DFT results

Calculations on a Ga atom (neighbours O at 1.84, 1.87, 1.92, 2.07 and 2.09 Å; nearest metal Ga at 3.08 Å; 2.52 Å from the defect) at interstitial H (charge +1; as a hydroxyl; nearest metals Ga at 2.4 Å, Ga at 2.5 Å, Ga at 2.5 Å, Ga at 2.6 Å and Zn at 2.8 Å) in InGaZnO$_4$ in a low-density amorphous state at 5.24 g/cm³ with r2SCAN ΔSCF (remark: not checked against measurements; a learned potential made the glass; without the cell's charged background, about 0.2 eV higher per unit of positive charge) yield a core-electron binding energy shift ΔCEBE of Ga 2p from the Ga mean in the defect-free film of 0.63 eV.